DFT results

DFT-HSE06 gives a regular Si-Si bond with 2 added F atoms near the SiO2/Si0.5Ge0.5(001) interface, Si0.5Ge0.5 strained to Si (distance from interface 1 into the Si0.5Ge0.5: 1.6 Å) (remark: one site in one model; its depth differs with its charge; not checked against measurements) a binding energy (positive if bound) relative to 2 free F atoms (charge 0 before and after) of 9.26 eV, a binding energy (positive if bound) relative to 2 free F atoms (Fermi level at the VBM of Si0.5Ge0.5) of 9.26 eV, a binding energy (positive if bound) relative to 2 free F atoms (Fermi level at mid-gap of Si0.5Ge0.5) of 9.26 eV and a binding energy (positive if bound) relative to 2 free F atoms (Fermi level at the CBM of Si0.5Ge0.5) of 9.26 eV.